First-principles data

ZnAl4As4S (R3m)
functional: EV93
remark: doubtful
mean electron effective mass: 0.38 electron masses

WV₂CN₂ (I4/mmm)
functional: PBEsol
volume: 9 Å³ per atom

La₂Y₂Ge₂O (I4/mmm)
functional: r2SCAN
volume: 24 Å³ per atom

Cd₇S₅SeTe (R3m)
functional: PET-OMat-S (machine-learned potential)
lowest optical phonon at the zone centre (negative if imaginary): 18.89 cm⁻¹

Ba₂ZrNbO₆ (P4/mmm)
functional: PBEsol
formation energy: -3.2 eV per atom

Ca2CdO3 (P-3m1)
functional: HSE06
calculated smallest direct gap: 4.144 eV
hole mass (harmonic mean over directions): 0.811 m_e

Pd₂AuTe₆ (P3̄1m), +1.2% biaxial strain in the (0001) plane
functional: HSE06
calculated band gap: 0.0 eV

ZrScRu (Pmmm)
functional: PET-OMat-S (machine-learned potential)
bulk modulus: 103 GPa

Pt₄Ag₃Sn (I4/mmm)
functional: r2SCAN
volume: 17 Å³ per atom

Ba2Ru2O7 (Fd-3m)
functional: MS0
calculated band gap: 0.0 eV

tantalum diselenide (Fmm2), -2% biaxial strain in the (010) plane
functional: LDA
density of states within about 0.2 eV of the Fermi level: 0.817 states/eV per atom
mean Fermi velocity: 2.635 10⁵ m/s

TiSnPtSe6 (P3m1)
functional: r²SCAN+D3(BJ)
density of states within about 0.2 eV of the Fermi level: 0.136 states/eV per atom

W₃S₂Se₄ (P3m1), +0.5% uniaxial strain along [11-20]
functional: HLE16
mean electron effective mass: 0.53 electron masses

Fe6Ga2Al (C2/m)
functional: r2SCAN
formation energy: -0.1 eV per atom

FeRh2In (P4/mmm)
functional: PBEsol
volume: 15 Å³ per atom

SrAg2SnS3Se (P1), -1.5% uniaxial strain along [010]
functional: HSE06
volume: 25 Å³ per atom